Hf2ZrPb3O9 (Cmmm); SevenNet-0 (machine-learned potential); volume: 15 Å³ per atom